DFT results

hydroxylated (0001) surface of α-Al2O3 at OH coverages of 5.1 nm⁻² (terminal) and 5.1 nm⁻² (bridging), band of the antisymmetric Al-O stretch of OH bonded to three Al (mixed with the skeletal bend at OH bonded to three Al; bend of OH bonded to Al; 7 modes per cell), 1.4 nm² supercell / rev-vdW-DF2 (remark: such values missed their lab check in r2SCAN+rVV10) / mean harmonic wavenumber weighted by IR intensity: 616 cm⁻¹
dissociation of WOF4⁻ into WOF3 and F⁻ in the gas phase / ωB97M-V//ωB97X-D3(BJ) (remark: not checked against measurements) / energy of dissociation at 0 K: 4.63 eV
Ru(0001) whose terrace holds 8.9 F atoms per nm², etch step *RuF4 + *F → RuF5(g) (the Ru is an adatom, and takes F from the terrace), surface unit cell of 1.01 nm² / r2SCAN+rVV10 / ΔE_ZPE for the forward barrier, taken from the beginning of the path: -0.02 eV
tetragonal P42/nmc HfO2 with Y and Ta substituting 12.5% and 12.5% of the cations, respectively, cell and ions relaxed to zero stress, single Hf24Y4Ta4O64 SQS cell / r2SCAN+rVV10 / volume per cation site: 33.45 Å³
amorphous SiO2 with 4.1 OH per nm², etch step (*O)2SiF2 + Cl2(g) → (*O)SiClF2 + *OCl (Cl2 breaking the Si-O back bond; once the site has reacted with 1 HF), at the Si that starts bonded to F at 1.57, F at 1.58, O at 1.61 and O at 1.61 Å, whose 1.61 Å bond breaks, 1.45 nm² cell / HSE06-D3(BJ)//r2SCAN+rVV10 (remark: one patch of a glass that a learned potential made; one site of one small amorphous model; the surface is metastable, as it has a lower form) / calculated electronic gap of the starting thin slab model, counting surface states: 7.37 eV / E_HOMO − E_vac of the slab before reaction: -9.31 eV / E_LUMO − E_vac of the slab before reaction: -1.94 eV / calculated thin-slab bandgap (transition state, surface states included): 4.59 eV / calculated bandgap of the thin slab with surface states in the adsorbed-product configuration: 5.50 eV
amorphous HfO2 between (001)-oriented TaN electrodes, interface #2 / LAK (remark: one small model of the interface; the same calculation in HSE06 failed its lab check on electron barriers) / hole injection barrier from the electrode Fermi level into the oxide valence band: 3.82 eV
cyclo[C(CHCH3)CHCHCHCH] adsorbed on Al/Ni-terminated NiAl(110) precovered with 2.1 I per nm², 0.94 nm² surface supercell / rev-vdW-DF2 / adsorbate net charge from Bader charge analysis: -1.29 e / ΔΦ (after minus before adsorption): -0.45 eV / highest-frequency harmonic mode of the adsorbate: 3108 cm⁻¹
p(2×2) asymmetric-dimer structure of clean Si0.5Ge0.5(100), reaction GeCl4 → GeCl3* + Cl*, 1.22 nm² surface unit cell / r2SCAN+rVV10 (remark: one random arrangement of the alloy) / Ge-Ge separation at the saddle point (bond formed in the reaction): 3.47 Å / Cl–Si separation at the saddle point for the bond that forms: 2.43 Å / dTS(Ge–Cl) of the bond cleaved in the reaction: 2.24 Å / lower bound on the magnitude of the imaginary vibrational frequency at the transition state: 87 cm⁻¹ / ΔE_ZPE of the transition state with respect to the isolated reactants: 0.00 eV
4H-SiC [P6_3mc], pair made of phosphorus at the silicon position and interstitial carbon (P_Si–C_i), 4H, q = 0, Cs symmetry / HSE06 at r2SCAN's lattice / length of the defect's C-C bond: 1.400 Å / defect bond length d_P-C (shortest): 1.665 Å
gaseous SnMe(OMe)3, name: trimethoxo(methyl)tin / PBE0-D3(BJ)//ωB97X-D3(BJ) (remark: not checked against measurements) / ionization energy without geometry relaxation: 9.33 eV / first adiabatic ionization energy: 8.79 eV / EA (adiabatic): 0.64 eV / anion VDE: 2.18 eV
MgCl2(10-14) slab, reaction Mg(NH3)* + 2 Cl* → Mg vacancy + MgCl2(NH3)(g) at a top Mg atom (originally bonded to 5 Cl), surface unit cell of 1.56 nm² / rev-vdW-DF2//r2SCAN+rVV10 (remark: not checked against measurements) / energy change on desorption of the etch product: 2.91 eV
hydroxylated m-HfO2(-111) slab with 2.3 singly coordinated and 2.3 bridge-bonded OH groups per nm² of surface, S atom (bonded to H and C, and to Hf of the surface; donating an H bond to O) of intact adsorbed PhSH, adsorbed at an areal density of 0.76/nm² / HSE06 ΔSCF on r2SCAN+rVV10 geometries (remark: its lab check passed, but had no case like this) / sulfur 2p3/2 ionisation energy referred to the adsorbate-free surface's vacuum level after calibration against a single measured line: 168.39 eV
otherwise clean Al0.5Ga0.5As(110), reaction CH3* + H* → CH4(g) (recombinative desorption) at two bonded surface atoms (Ga-CH3 and As-H), 1.36 nm² cell / HSE06-D3(BJ)//r2SCAN+rVV10 (remark: r2SCAN+rVV10 missed its lab check on barriers; a higher saddle may lie on the way; one random arrangement of the alloy) / activation barrier: 1.61 eV / energy barrier of the reverse surface reaction, from adsorbed products: 1.94 eV
amorphous indium gallium zinc oxide with an atomic ratio of In:Ga:Zn = 4:2:3, Ga atom (bonded to 4 O at 1.83 to 1.92 Å), quenched, defect-free, sample ID 6 / r2SCAN meta-GGA (remark: such values missed their lab check; a learned potential made the glass) / ⁷¹Ga quadrupolar coupling constant C_Q: 20.2 MHz / EFG asymmetry parameter η: 0.60
In_2 cluster on the clean Ta-terminated θ-TaN(0001) surface, lowest-energy structure lying parallel to the surface / DFT (PBEsol) / r_min(In-In) within the cluster: 2.99 Å / d_min to surface Ta: 2.89 Å / Bader net charge on the supported cluster (positive = electron-deficient): -0.11 e / net spin magnetization of the cluster by Hirshfeld partitioning: 0.0 μ_B / adhesion energy relative to the free cluster frozen in its supported geometry (positive = bound): 5.49 eV
one Mo atom on a free-standing 1H-MoSe2 monolayer with an Se tetravacancy, two adjacent sites vacant in both the top and bottom faces, transition-state structure for through-plane migration across the sheet / r2SCAN+rVV10 / distance from the sheet's mid-plane: 1.52 Å / Bader charge of Mo: 0.58 e / nearest-neighbour Mo-Mo distance: 2.21 Å / shortest Mo-Se distance: 2.47 Å / deformation energy of the sheet: 4.09 eV
ZrO2 (Pca2₁), (111) orientation, -3% biaxial strain, uniform P reversal, polar ↔ spacer layer exchange / DFT-LDA (remark: not checked against measurements) / ferroelectric switching energy barrier: 21.8 meV per formula unit / c-axis spontaneous polarization, half the polarization change on switching: 62.5 μC cm⁻²
low-density non-crystalline InGaZnO4 (mass density 5.24 g/cm³), O atom (bonded to 2 In, 1 Ga and 1 Zn; 3.12 Å from the defect) at interstitial H (charge +1; as a hydroxyl; nearest metals Zn at 2.6 Å, Zn at 2.6 Å, In at 2.8 Å, In at 2.9 Å and Ga at 3.2 Å) / LAK on r2SCAN geometries (remark: such values missed their lab check; a learned potential made the glass) / ¹⁷O quadrupolar coupling constant C_Q: 1.96 MHz
the aqueous equilibrium [B(OH)3] + H4SiO4 ⇌ [B(H3SiO4)(OH)2] + H2O, ligand, in any protonation state: silicate / ωB97M-V/SMD//B3LYP-D4 with 12 explicit outer waters (remark: not checked against measurements, and ωB97M-V/SMD's mean absolute error on binding constants is 1.8 log units) / log K at 25 °C: 0.3 / standard reaction free energy ΔG° at 25 °C: -1.9 kJ/mol
*AlFI → *AlI + *F on the Al/Rh-terminated RhAl(110) facet / RPBE//rev-vdW-DF2 (remark: a pose with a barely broken bond is lower) / forward barrier Ea,fwd, referenced to the adsorbed reactant: 0.80 eV
gaseous CH3C(CH3)NH, 10 Pa in 100 Pa N2 / unimolecular rate theory on ωB97M-V//PBE0-D3(BJ) (remark: this method missed its lab check on main-group rates; faster routes may be missing) / log10 of an upper bound on the total one-step unimolecular decomposition rate in s⁻¹ at 100 °C: -33.3 / log10 of an upper bound on the total one-step unimolecular decomposition rate in s⁻¹ at 200 °C: -22.3 / log10 of an upper bound on the total one-step unimolecular decomposition rate in s⁻¹ at 300 °C: -15.1 / log10 of an upper bound on the total one-step unimolecular decomposition rate in s⁻¹ at 400 °C: -10.1 / temperature at which the upper bound on the total single-step unimolecular decomposition rate constant reaches 0.01 s⁻¹: 670 °C
V_O defect in amorphous In-Ga-Zn oxide, In/Ga/Zn = 1/2/1, simulation cell of 171 atoms, sample ID 8 / r2SCAN meta-GGA (remark: a learned potential made the glass; not checked against measurements; the RPA puts such levels lower in energy; corrected for the glass's own relaxation) / defect level +2/0 below EC (positive = below the CBM), with each charge state at its minimum-energy site: -0.11 eV
gas-phase protolysis Mo(CH2CHCH2)Cp(CO)2 + N2H4 → Mo(NH2NH)Cp(CO)2 + CH3CHCH2 / ωB97X-D3(BJ) / R_Mo–C (reacting bond in reactant 1): 2.20 Å / Mayer's bond order for the reacting molybdenum-carbon bond in the first-listed reactant: 1.98 / atomic charge of Mo in the first reactant from Hirshfeld population analysis: 0.38 e / d(H–N) of the reacting bond in the second reactant: 1.02 Å / Mayer bond index for the H-N bond that reacts in the second reactant: 0.99
bare Mo(110) versus amorphous Si3N4 with 4.3 NH2 and 4.3 NH per nm², initial uptake of tricarbonyl(cycloheptatriene)molybdenum after the inhibitor bis(dimethylamino)dimethylsilane (100 Pa; a layer with a one-molecule gap in each cell wherever it stays), precursor gas at 10 Pa / transition-state theory on rev-vdW-DF2//r2SCAN+rVV10 (no better than guessing on published processes) (remark: this method missed its lab check on sticking probabilities; first steps on ideal surfaces, not a film's selectivity; one patch of a glass that a learned potential made; the slab has a lower form; this approach missed its lab check on selectivity; uptake on Mo(110) may be too high) / log10 of the Mo(110)/Si3N4 uptake rate ratio at 150 °C: 15.4 / log10 of the Mo(110)/Si3N4 uptake rate ratio at 250 °C: 13.5 / log10 of the Mo(110)/Si3N4 uptake rate ratio at 350 °C: 12.2